First-principles data

formula, space group, case, functional, result
ordered Sn0.25Si0.75C, "P-43m, cubic", "neutral Sn vacancy (V(Sn)), 64 atoms per supercell, pure elements as reference", r2SCAN meta-GGA, E_f 5.13 eV
L12 MnPt3, Pm-3m, "(111) surface, 6.7 Å film", DFT (PBEsol), density of states N(E) averaged over approximately EF ± 0.2 eV 1.115 states/eV per atom; electron spin polarization in an energy window around EF 1.65 %; maximum local spin moment 3.939 Bohr magnetons